the reaction SiN(CH3)2* → N(CH3)2* + Si* on Si-terminated tetragonal WSi2(112) was studied in harmonic transition-state theory on RPBE//rev-vdW-DF2 (remark: no saddle, as the path falls straight to the products), where its log10 of the backward rate constant in s⁻¹ (300 °C, per site at unit coverages) equals 6.0.

A Zn atom (bonded to 3 O and 2 H; to 4 O without the defect; 1.83 Å from the defect) at an O vacancy holding two H (charge 0; as two H on metals; the missing O was bonded to 1 In and 3 Zn; nearest metals Zn at 1.9 Å, Zn at 1.9 Å, In at 2.1 Å, Zn at 2.2 Å and In at 3.6 Å) in amorphous In-Ga-Zn oxide (In:Ga:Zn = 5:1:6) was studied in LAK on r2SCAN geometries (remark: such values missed their lab check; a learned potential made the glass), where its quadrupole coupling C_Q of ⁶⁷Zn equals 25.8 MHz.

Within PBEsol with spin-orbit coupling, an SnS-type monolayer of GeS (at -2% strain along the armchair axis with the other axis held, relaxed from a polar start) (remark: not checked against measurements) is found to have a valence band maximum relative to the vacuum above (at 0.75 of the way from Γ to X) of -4.469 eV and a conduction band minimum relative to the vacuum above (at 0.80 of the way from Γ to Y) of -3.338 eV.

Within LDA on rescaled PBEsol geometries, the [-111] step on the (211) surface of Mo in Im-3m, no. 229 (non-reconstructed (523) vicinal slab, 1 ML step height, 11.1 Å terrace width) (remark: the same calculation in r2SCAN+rVV10 missed its lab check) is found to have a step formation energy per period of 184 meV and a step formation energy per length of 68.4 meV/Å.

Within HSE06-D3(BJ)//r2SCAN+rVV10, the reaction N-H* + MoF6 → N-MoF5* + HF on amorphous Si2N2O (1.7 NH2/nm², 3.4 OH/nm², 3.4 NH/nm²) (supercell area of 1.18 nm²) (remark: r2SCAN+rVV10 missed its lab check on barriers; its edge-sharing tetrahedra may be unusually reactive; one patch of a glass that a learned potential made; the slab has a lower form) is found to have a transition-state energy (relative to the separated reactants) of -0.08 eV.

Within ωB97M-V//ωB97X-D3(BJ), the gas-phase dissociation AlMe2(OiPr)⁻ → AlMe2 + OiPr⁻ (remark: not checked against measurements; the ion is at best metastable) is found to have a dissociation energy at 0 K of 3.23 eV.

Within r2SCAN on HSE06 geometries, C incorporated on the N sublattice adjacent to C incorporated on the N sublattice (C_N–C_N) in β-Si3N4 in P6_3/m, no. 176 (charge -1, spin 1/2, on the N site with 3 Si at a mean 1.73 Å and the N site with 3 Si at a mean 1.73 Å, about C3h symmetry, nucleus: Si with 4 N at 1.73 to 1.74 Å, 4.35 Å from the atom with the most spin, mean of 6 alike) (remark: this charge is never the stable one; the isotropic part lacks core polarization) is found to have an isotropic ²⁹Si hyperfine coupling a of -1.30 MHz and an axial ²⁹Si hyperfine coupling b (A∥ = a + 2b) of -0.18 MHz.

Within r2SCAN, an O atom (bonded to 1 In and 3 Zn; 3.34 Å from the defect) at an O vacancy holding two H (charge +2; as one H on metal and a hydroxyl; the missing O was bonded to 2 In and 2 Zn; nearest metals Zn at 2.0 Å, In at 2.1 Å, In at 2.6 Å, Zn at 3.0 Å and Zn at 3.0 Å) in amorphous In-Zn oxide (In:Zn = 1:2) (remark: not checked against measurements; a learned potential made the glass; without the cell's charged background, about 0.2 eV higher per unit of positive charge; with the core hole its sign may differ) is found to have an initial-state O 1s binding-energy shift (relative to its element's mean in the defect-free film) of 0.33 eV and an initial-state O 1s binding-energy shift (relative to the same atom without the defect) of 0.06 eV.

Within r2SCAN+rVV10, the reaction Si-N + H2O → Si-OH + H-N of one molecule with one Si-N bond in amorphous Hf2Si2O5N2 (at one 1.69 Å bond picked as typical, with the attacked Si bonded to 3 O and 1 N, and the leaving N to 2 Si and 1 Hf at angles of 121° and 139° to the bond) (remark: a learned potential made the glass; the attacked bond doesn't fully break) is found to have a zero-point correction to the transition-state energy (relative to the free gas and the empty glass) of -0.02 eV.

Within rev-vdW-DF2, the surface reaction HCO_ads → CH_ads + O_ads on CoSi2(110), Co/Si termination is found to have a C-O distance in the transition state (breaking bond) of 1.76 Å, a magnitude of the transition state's imaginary frequency (rigid slab) of 360 cm-1, a net Bader charge on the adsorbate in the transition state of -1.95 e and a zero-point correction to the forward barrier of -0.07 eV.

Within r2SCAN-D4//ωB97X-D3(BJ), the gas-phase dissociative electron attachment e⁻ + Re(O)Me → ReO + CH3⁻ (remark: not checked against measurements; a ground state's spin is unsure; lacks the spin-orbit correction) is found to have a thermochemical threshold energy at 0 K of 3.35 eV.

Within PBEsol, the migration of a substitutional Ta impurity atom into a neighboring V_W in W in Im-3m, no. 229 (jump distance 2.74 Å, fractional displacement (0.5, 0.5, 0.5)) (remark: not checked against measurements) is found to have an energy barrier of 1.60 eV.